{"compound": "Ca2BiNbO6", "space_group": "C2/m", "system": "-1% uniaxial strain along [010]", "method": "DFT-PBEsol", "mean electron mass [m_e]": 0.47}
{"compound": "Cr6 Hf5 Ti3", "space_group": "#6", "method": "PET-OMat-S (machine-learned potential)", "shear modulus (Hill average) [GPa]": 40.10, "Young's modulus (Hill average) [GPa]": 108.0, "Poisson's ratio (Hill average)": 0.347, "longitudinal speed of sound in a polycrystal [km/s]": 4.188, "transverse speed of sound in a polycrystal [km/s]": 2.027, "elastic Debye temperature [K]": 267.1}
{"compound": "Fe1 Ni12 Sn3", "space_group": "#123", "method": "MACE-MPA-0 (machine-learned potential)", "energy of formation [eV/atom]": -0.15}
{"compound": "HgGaSSe", "space_group": "P63mc", "method": "r2SCAN+D3(BJ)", "computed band gap [eV]": 0.00}
{"compound": "Co5 Cu3 Ru1", "space_group": "#119", "method": "DFT-r2SCAN", "volume [Å³/atom]": 13.7}
{"compound": "F6 Li1 Rb2 Rh1", "space_group": "#225", "method": "DFT-PBEsol", "median energy of the optical transitions [eV]": 11.84}
{"compound": "Co1 Cu11", "space_group": "#12", "system": "biaxially strained by +1.5% in the (010) plane", "method": "DFT-PBEsol", "density of states within about 0.4 eV of the Fermi level [states/eV per atom]": 0.530, "spin polarisation near the Fermi level [%]": -36.58, "largest spin moment on one atom [μB]": 1.266, "mean in-plane stress, positive in tension [GPa]": 4.079}
{"compound": "Co2 Cu1 O5 Sr2", "space_group": "#38", "method": "PET-OMat-S (machine-learned potential)", "lowest optical phonon at the zone centre (negative if imaginary) [cm⁻¹]": -109.5}
{"compound": "Ge5 Si3", "space_group": "#160", "system": "biaxially strained by +3% in the (0001) plane", "method": "GW (G₀W₀@r2SCAN)", "computed band gap [eV]": 0.57}
{"compound": "Ga1 Ge1 K1 O4", "space_group": "#82", "system": "I-4 ordered phase, 33% dissimilar pairs", "method": "DFT-PBEsol", "volume [Å³/atom]": 16.3}
{"compound": "Ag6 Bi1 Ni3 Sn2", "space_group": "#156", "method": "DFT-r2SCAN", "volume [Å³/atom]": 17.6}
{"compound": "Bi1 Sn2 Sr2", "space_group": "#65", "method": "DFT-PBEsol", "remark": "without LO-TO splitting", "top optical phonon [cm-1]": 174}